Task: estimate the SevenNet-0 (machine-learned potential) result for ZnYScAl [F4̄3m].
Answer: minimum optical phonon frequency ω_min at the Γ point (imaginary modes negative) 99.05 cm⁻¹

Task: estimate the r2SCAN+D3(BJ)-ATM result for MgY₂ZrN₄ [I4̄2m] (on the lattice of MgIn2ZrN4).
Answer: minimum optical phonon frequency ω_min at the Γ point (imaginary modes negative) 175.9 cm⁻¹, average high-frequency dielectric constant 6.034, directionally averaged long-wavelength refractive index 2.456 and optical birefringence (extraordinary minus ordinary) 0.059

Q: What does PET-OMAD-S (machine-learned potential) give for NaLiBe2P2 [P-3m1]?
A: The minimum optical phonon frequency ω_min at the Γ point (imaginary modes negative) is 116.8 cm⁻¹, the κl,avg (300 K) is 7.304 W/m·K, the in-plane (⊥ c) lattice thermal conductivity at room temperature is 9.959 W/m·K, the κL along the c axis at room temperature is 1.996 W/m·K and the mean phonon thermal conductivity κph at room temperature, excluding phonon-isotope scattering is 7.342 W/m·K.

Task: estimate the GGA-PBEsol result for Cd₂Si₂P₃Sb [C2] (on the lattice of Cd2Si2P3As).
Answer: minimum optical phonon frequency ω_min at the Γ point (imaginary modes negative) 42.00 cm⁻¹

Q: What does r2SCAN+D3(BJ)-ATM give for La₂YScO₆ [P6̄m2]?
A: The minimum optical phonon frequency ω_min at the Γ point (imaginary modes negative) is 87.58 cm⁻¹, the average high-frequency dielectric constant is 3.539, the directionally averaged long-wavelength refractive index is 1.881 and the optical birefringence (extraordinary minus ordinary) is 0.239.

Task: estimate the r2SCAN+D3(BJ) result for CsRbLa₂O₄ [P6̄m2] (+3% biaxial strain in the (0001) plane, other dimensions held).
Answer: minimum optical phonon frequency ω_min at the Γ point (imaginary modes negative) 32.20 cm⁻¹, average high-frequency dielectric constant 3.678, directionally averaged long-wavelength refractive index 1.918 and optical birefringence (extraordinary minus ordinary) -0.129

Task: estimate the GGA-PBEsol result for CuO [P4₂/mmc] (on the lattice of AgO).
Answer: minimum optical phonon frequency ω_min at the Γ point (imaginary modes negative) 121.5 cm⁻¹

Q: What does GGA-PBEsol give for In₂Ga₃P₄Sb [R3m] (-0.8% biaxial strain in the (0001) plane)?
A: The minimum optical phonon frequency ω_min at the Γ point (imaginary modes negative) is 36.75 cm⁻¹.

Q: What does PET-OMat-S (machine-learned potential) give for Ga3AlN4 [R3m]?
A: The minimum optical phonon frequency ω_min at the Γ point (imaginary modes negative) is 105.3 cm⁻¹.

Q: What does GGA-PBEsol give for palmierite-type Ba3Nb2O8 [R-3m]?
A: The minimum optical phonon frequency ω_min at the Γ point (imaginary modes negative) is -60.18 cm⁻¹, the average high-frequency dielectric constant is 3.888, the directionally averaged long-wavelength refractive index is 1.972 and the optical birefringence (extraordinary minus ordinary) is 0.035.

Task: estimate the PET-MAD-S 1.6 (machine-learned potential) result for Nb₂W₃Mo₄ [P3̄m1] (+0.5% biaxial strain in the (0001) plane).
Answer: minimum optical phonon frequency ω_min at the Γ point (imaginary modes negative) 100.4 cm⁻¹

Q: What does HSE give for WMnFeAl [F-43m] (+2% biaxial strain in the (001) plane)?
A: The minimum optical phonon frequency ω_min at the Γ point (imaginary modes negative) is 166.2 cm⁻¹.